Task: estimate the r²SCAN result for the Mg-Ti-Cr-Pt compound MgTi₂CrPt₄ [I4/mmm, #139].
Answer: formation enthalpy -0.79 eV atom⁻¹

Q: What does r²SCAN give for LuBiTa₂O₈ (lutetium bismuth tantalum oxide) [P2, #3]?
A: The bulk modulus (K) is 106 GPa, the modulus of elasticity in shear is 52 GPa and the elastic modulus is 135 GPa.

Q: What does HSE06 under pressure (with PBEsol's cells and pressures) give for CsNa₂Pb₂Cl₇ (cesium sodium lead chloride) [I4/mmm, #139]?
A: The volume deformation potential a_V of the smallest direct HSE06 gap is 2.54 eV.

Q: What does r2SCAN+U+rVV10 give for MnI2 [Pna21]?
A: The formation enthalpy is -0.79 eV atom⁻¹.
Measurements on MnI2 (P-3m1) find a formation enthalpy of -59.3 kcal/mol (298 K).

Task: estimate the HSE result for BaSmFe₂O₅ (barium samarium iron oxide) [P4/mmm, #123] (remark: 4f moments left out).
Answer: net magnetization 0.00 μB/atom

Task: estimate the r2SCAN+U result for NbVF₆ (niobium vanadium fluoride) [P1̄, #2].
Answer: mass density 3.70 g/cm3

Task: estimate the r2SCAN+U result for SrLaFeGeO6 [Cm].
Answer: volume 11.6 A^3/atom

Q: What does r²SCAN give for the Ca-Ni-Zn compound Ca₁₃Ni₂Zn₃ [Immm, #71]?
A: The net magnetization is 0.00 μB/atom.